DFT results

[r²SCAN] interfacial Mn in the Ru(0001)/Ti-TiN(111) coincidence interface (Ti-terminated TiN), one solute per 1.01 nm² of interface, lattice-matched at 16:13 surface cells with a 13.9° twist, mismatch strain of 0.3% and 0.3% taken up by TiN (remark: this method missed its lab check; an idealized interface, with no sites tried inside the TiN; the conductor would break within itself first): solute-induced change in the work of separation per solute atom in the Rice-Wang model, solute on the TiN side after fracture (negative = embrittling) = 0.52 eV, solute-induced change in the work of separation per unit area, with the solute left on the TiN fracture surface = 0.08 J/m2
[transition-state theory on rev-vdW-DF2//r2SCAN+rVV10] bare Mo(110), reaction MoO2Cl2 → MoOCl2* + O* at a full inhibitor layer of aniline (bound by aniline → C6H6N* + ½ H2; 2.6 per nm²), 1.54 nm² cell, gas at 10 Pa (remark: not checked against measurements; the adsorbed precursor is ionized, so this holds only at about one per cell; the inhibitors move aside, over an unknown barrier; with estimated vibrations): Arrhenius activation energy of the reaction from the adsorbed state at 400 °C = 0.52 eV, log10 k_fwd (k_fwd in s⁻¹, adsorbed reactant) at 400 °C = 7.6, log10(forward TOF / s⁻¹) at 400 °C, without the back reaction = 1.5
[HSE06 ΔSCF on r2SCAN+rVV10 geometries] amorphous Al2O3 with 7.2 OH per nm², Cl atom (bonded to Ta; accepting an H bond from O; one of 4 alike) of intact adsorbed TaCl5, coverage 0.90 per nm² (remark: not checked against measurements; one small patch, and a learned potential made the glass; the surface is metastable, as it has a lower form; a bond of the surface opens): Cl 2p3/2 core-level shift relative to Cl bonded to Ta in gas-phase TaCl5 (heavy-atom neighbor at 2.27 Å) = -3.02 eV
[harmonic transition-state theory on RPBE//rev-vdW-DF2] elementary step SiCl2I2* + * → SiClI2* + Cl* on NiSi2(111) with Si termination (remark: a lower path, on which other bonds change too, may exist): log10 of the reverse rate coefficient in s⁻¹ per surface site at 300 °C, for unit coverages of the reacting species = -3.4, log10 γ at 300 °C, γ = reaction probability per gas-surface collision = -14.9
[scalar-relativistic LDA] single gas-phase pair of neutral Br and Au atoms, pair energy minus the sum of the isolated-atom energies, lowest state found (remark: not checked against measurements): interatomic potential at 1.4 Å = 31.90 eV, interatomic potential at 1.5 Å = 18.61 eV, interatomic potential at 1.6 Å = 10.01 eV, interatomic potential at 1.8 Å = 0.984 eV, interatomic potential at 2 Å = -2.461 eV, interatomic potential at 2.2 Å = -3.475 eV
[HSE06] BiSbTe3 (P2/m, #10), lanthanum replacing bismuth, ordered alloy, chemical potentials referenced to the elemental phases (remark: an unsure finite-size correction; a hybrid suits this metal reservoir poorly; not checked against measurements): formation energy (E_F = E_g/2) = -3.49 eV, stable charge state q at midgap E_F = 0.00 e, defect formation energy at the valence band maximum (q = 0) = -3.49 eV
[r2SCAN + Boltzmann transport with a constant mean free path] La5Cu4P4O4Cl2 (I4/mmm, #139), r²SCAN geometry (remark: this method missed its lab check; may not be converged; so anisotropic that a polycrystal's value can lie far from the mean; numerically unsure, as it hardly conducts in one direction): effective carrier density derived from the magnitude of the averaged Hall coefficient at 295 K = 0.121 ×10²² cm⁻³
[optB88-vdW//rev-vdW-DF2] the reaction Ta(CH3O)(NH)* → Ta(CH3OH)N* on N-terminated ε-TaN(10-11) (remark: the same calculation in rev-vdW-DF2 missed its lab check): activation energy (E_a) relative to the adsorbed reactant state = 2.06 eV
[r2SCAN-D4/SMD//B3LYP-D4] conversion of [SiH2(BH3)(SiH2OH)]⁻ and H2O to [SiH3(BH3)]⁻ and SiH2(OH)2 in water, 1 molar in pure water, molecules treated as undissociated, explicit solvent omitted (remark: checked against only a few measurements): Gibbs free energy of reaction at 25 °C = -106.9 kJ mol⁻¹
[ωB97M(2)//PBE0-D3(BJ)] gas-phase reaction WF6(AsH3) → WF6 + AsH3 (remark: this method missed its lab check; a ligand is only loosely held): bond dissociation enthalpy at 298 K = 0.4 kJ mol⁻¹
[transition-state theory on optB88-vdW//r2SCAN+rVV10] bare Ru(0001) surface, reaction [C4H7O]* + Ru(dmbd)(CO)3 → [C4H7O]Ru(dmbd)(CO)2* + CO (Ru(dmbd)(CO)3 = tricarbonyl(2,3-dimethylbutadiene)ruthenium) at a full inhibitor layer of butanal (bound by butanal → C4H7O* + ½ H2; 3.8 per nm²), 1.57 nm² supercell, gas pressure 10 Pa (remark: not checked against measurements; a spectator ligand has slipped on or left its metal; from a constrained structure, not a true saddle; the constraint may raise the top; the products lie above the transition state; with estimated vibrations): log₁₀ of the net reaction rate per surface site (s⁻¹) at 150 °C, side reactions ignored = -25.4, log₁₀ of the net reaction rate per surface site (s⁻¹) at 250 °C, side reactions ignored = -20.7, log₁₀ of the net reaction rate per surface site (s⁻¹) at 350 °C, side reactions ignored = -17.5
[transition-state theory on ωB97M-V//PBE0-D3(BJ)] gas-phase reaction MoO2(NMe2)2 → MoO2H(NMe2) + MeN=CH2 (remark: not checked against measurements): log10 of the high-pressure-limit rate constant in s⁻¹ at 200 °C = -9.3, log10 of the high-pressure-limit rate constant in s⁻¹ at 300 °C = -5.4, log10 of the high-pressure-limit rate constant in s⁻¹ at 400 °C = -2.6